When SiBrI3* → SiI3* + Br* on the Si-terminated (10-11) surface of hexagonal MoSi2 is calculated with optB88-vdW//rev-vdW-DF2 (remark: the same calculation in rev-vdW-DF2 missed its lab check), the Ea from the adsorbed reactant is 0.71 eV and the ETS relative to the gas-phase reactant is -0.15 eV.
We ran RPBE//rev-vdW-DF2 on the reaction Ir(CH2CHCHCH2)(Cp)* → Ir(cyclo[CCHCHCHCH])(CH2CHCHCH2)* + H* on Ir(211) precovered with 7.7 O per nm² (slab cell with a surface area of 1.82 nm²) (remark: the reactant is unbound in this method, so this means little) and found that its Ea from the adsorbed reactant is 1.46 eV.
When the reaction CH3CH2CH3* → CH3CH2CH2* + H* on Si/Ti-terminated Ti5Si3(0001) is calculated with optB88-vdW//rev-vdW-DF2 (remark: the same calculation in rev-vdW-DF2 missed its lab check; the program warned about an electronic state), the Ea from the adsorbed reactant is 0.41 eV and the ETS relative to the gas-phase reactant is -0.10 eV.
We ran r2SCAN+rVV10//rev-vdW-DF2 on decomposition of adsorbed Rh(CH2CHCH)(CO)2 to adsorbed Rh(CO)2 and adsorbed CH2CHCH on the Rh(100) surface (remark: the same calculation in rev-vdW-DF2 missed its lab check) and found that its Ea from the adsorbed reactant is 0.19 eV.
When the reaction MoCp2Cl2* → Mo(cyclo[CCHCHCHCH])CpCl2* + H* on Mo(110) precovered with 9.1 CO per nm² (slab cell with a surface area of 1.75 nm²) is calculated with rev-vdW-DF2 (remark: this method missed its lab check on clean surfaces' barriers; an adsorbed state may be short-lived), the Ea from the adsorbed reactant is 1.13 eV.
When the decomposition of chemisorbed or physisorbed SiH3I to surface-bound SiH3 and I on Co/Si-terminated CoSi2(110) is calculated with r2SCAN+rVV10//rev-vdW-DF2 (remark: the same calculation in rev-vdW-DF2 missed its lab check; it probably has a faster way to split), the Ea from the adsorbed reactant is 0.10 eV and the ETS relative to the gas-phase reactant is -1.62 eV.
When the reaction Al(CH3)3* → Al(CH3)2* + CH3* on Al-terminated Al3Ti(110) precovered with 3.6 CH3CH(CH3)O per nm² (1.4 nm² cell) is calculated with RPBE//rev-vdW-DF2 (remark: an adsorbed state may be short-lived; the saddle has no imaginary mode on a rigid slab; the layer rearranges into a higher form than its reference, and a lower one may exist; the reactant is unbound in this method, so this means little), the Ea from the adsorbed reactant is 1.83 eV.
When the reaction Si3H8* → SiH3SiH2SiH2* + H* on Co/Si-terminated CoSi(100) precovered with 3.4 CO per nm² (1.17 nm² cell) is calculated with optB88-vdW//rev-vdW-DF2 (remark: the same calculation in rev-vdW-DF2 missed its lab check on clean surfaces' barriers; it may split as it lands), the Ea from the adsorbed reactant is 0.19 eV.
When the Al(C2H5)2Cl* → Al(C2H5)2* + Cl* step on the (101) face of Al/Cu-terminated θ-CuAl2 is calculated with optB88-vdW//rev-vdW-DF2 (remark: the same calculation in rev-vdW-DF2 missed its lab check; the top lies below the separated reactants or products), the Ea from the adsorbed reactant is 0.12 eV and the ETS relative to the gas-phase reactant is -1.41 eV.
When the reaction Ru(C6H6)(chd)* → Ru(cyclo[CH2CHCHCHCHCH])(C6H6)* + H* on Al-terminated RuAl(100) precovered with 4.3 C2H5 per nm² (1.61 nm² cell, chd: 1,3-cyclohexadiene) is calculated with rev-vdW-DF2 (remark: this method missed its lab check on clean surfaces' barriers), the Ea from the adsorbed reactant is 1.05 eV, the ETS relative to the gas-phase reactant is 0.53 eV and the transition-state energy relative to that on the clean surface, both referenced to the gas phase is 0.41 eV.
We ran RPBE//rev-vdW-DF2 on the reaction CH* → C* + H* on Al-terminated D023-ZrAl3(110) (remark: the surface itself rearranges) and found that its Ea from the adsorbed reactant is 1.75 eV.
We ran optB88-vdW//rev-vdW-DF2 on the decomposition of chemisorbed or physisorbed HfH(NH2)Cl2 to surface-bound HfH(NH2)Cl and Cl on Hf/N-terminated HfN(100) (remark: the same calculation in rev-vdW-DF2 missed its lab check) and found that its Ea from the adsorbed reactant is 0.89 eV.
When the reaction Ru(CH2CHCHCH2)(PhEt)* → Ru(CH2CHCHCH)(PhEt)* + H* on Ru(10-15) precovered with 11.8 H per nm² (1.69 nm² cell, PhEt: ethylbenzene) is calculated with RPBE//rev-vdW-DF2 (remark: an adsorbate's ring lies on the surface, and has nearly left its metal; the barrier may be too low, as DFT didn't follow the whole path), the Ea from the adsorbed reactant is 0.69 eV.
When the Mo3Si(110) surface reaction Si3H8* → SiH3SiH2SiH2* + H* (Si-terminated slab, 8.9 at./nm² of preadsorbed Si) (slab cell with a surface area of 1.35 nm²) is calculated with r2SCAN+rVV10//rev-vdW-DF2 (remark: the same calculation in rev-vdW-DF2 missed its lab check on clean surfaces' barriers), the Ea from the adsorbed reactant is 0.37 eV, the transition-state energy relative to the separately adsorbed products is 1.47 eV and the ETS relative to the gas-phase reactant is -0.17 eV.
When the reaction Ni(CH2CHCH2)(Cp)* → Ni(CH2CHCH)(Cp)* + H* on Al/Ni-terminated NiAl(110) precovered with 3.0 (Cp) per nm² (1.64 nm² cell) is calculated with rev-vdW-DF2 (remark: this method missed its lab check on clean surfaces' barriers; the barrier may be too high, as the path starts above the reactants' lowest state), the Ea from the adsorbed reactant is 1.68 eV and the ETS relative to the gas-phase reactant is 1.14 eV.
We ran rev-vdW-DF2 on the reaction SiHI3* → SiHI2* + I* on Si-terminated Mo5Si3(110) (remark: this method missed its lab check; it probably has a faster way to split; DFT didn't follow the whole path) and found that its Ea from the adsorbed reactant is 0.17 eV and its ETS relative to the gas-phase reactant is -0.71 eV.
We ran r2SCAN+rVV10//rev-vdW-DF2 on the reaction SiFCH3* → SiCH3* + F* on Ni/Si-terminated NiSi(010) (axes b < a < c) (remark: the same calculation in rev-vdW-DF2 missed its lab check) and found that its Ea from the adsorbed reactant is 0.28 eV.
We ran RPBE//rev-vdW-DF2 on the reaction SiH3N(CH3)2* → SiH2N(CH3)2* + H* on Si-terminated C54-TiSi2(111) precovered with 4.4 CH3CH(CH3)O per nm² (1.36 nm² cell) (remark: the surface itself rearranges; the layer rearranges into a lower form than its reference; an adsorbed state may be short-lived; it may split as it lands; the layer has a lower arrangement that the search missed; counts from the reactant's rearranged layer; the top may be too high, as its layer is in a higher form than the reactant's; the search may have missed a lower arrangement of the layer; the reactant is unbound in this method, so this means little) and found that its Ea from the adsorbed reactant is 3.00 eV.
When the reaction AlH3(N(CH3)3)* → AlH3* + N(CH3)3* on Al-terminated Ni2Al3(10-11) is calculated with RPBE//rev-vdW-DF2 (remark: the barrier may be too low, as DFT didn't follow the whole path), the Ea from the adsorbed reactant is 0.92 eV and the ETS relative to the gas-phase reactant is -0.38 eV.